Calculated properties

Si₂Cl₆ on Si-terminated tetragonal MoSi₂(112) with 4.8 preadsorbed I atoms per nm², cell cross-section 1.24 nm^2; rev-vdW-DF2; d(Cl–Si) in the adsorbate: 2.05 Å; Si–Si bond distance in the adsorbate: 2.35 Å